Computed values

| Compound | Space group | Case | Method | Directional harmonic mean hole mass ⟨1/mh*⟩⁻¹ [m₀] |
|---|---|---|---|---|
| In3 N6 Sc2 Y1 | C2/m | (010) plane strained biaxially by +1.5% | PBE | 0.569 |